Simulation summary

At the DD-r2SCANH level, Ca2AgO6I (space group R3) (+4.5% uniaxial strain along [1-100]) shows a calculated Eg^dir of 4.060 eV.

According to hybrid DFT (HSE06), Al2B4N5P (space group R3) has a calculated Eg^dir of 4.795 eV.

According to hybrid DFT (HSE06), Zn3S2Se (space group P-4m2) has a calculated Eg^dir of 2.872 eV.

According to hybrid DFT (HSE06), GaAl2As2Sb (space group Imm2) (+2.4% biaxial strain in the (010) plane) has a calculated Eg^dir of 1.592 eV.

At the GW (G0W0 from HSE06) level, NaBaSF (space group P4/nmm) shows a calculated Eg^dir of 5.579 eV.

According to DFT-LDA, CaMgS2 (space group Cmcm, no. 63) has a calculated Eg^dir of 2.790 eV.

According to HSEsol, In3Al2NP4 (space group Imm2, no. 44) has a calculated Eg^dir of 0.823 eV.

At the hybrid DFT (HSE06) level, Li2SrPbAs2 (space group P-3m1, no. 164) shows a calculated Eg^dir of 1.030 eV and a median optical transition energy of 2.883 eV.

At the LC-ωPBE level, HfSn2O6 (space group P-31m, no. 162) (+2.4% uniaxial strain along [0001], other dimensions held) shows a calculated Eg^dir of 10.55 eV, a strain-induced change in total energy of 5.569 meV/atom and a tension-positive uniaxial stress of 6.176 GPa.

At the LAK level, KLi2CuO2 (space group I4/mmm) shows a calculated Eg^dir of 3.447 eV.

At the GW (G0W0 from HSE06) level, Ba3SSe2 (space group P-3m1, no. 164) shows a calculated Eg^dir of 3.908 eV.

According to DD-r2SCANH, corundum-type In2S3 (+0.5% biaxial strain in the (10-10) plane) has a calculated Eg^dir of 1.948 eV. Experiment gives unstrained In2S3 (β, I41/amd) a smallest direct gap of 2.03 eV (300 K, optical).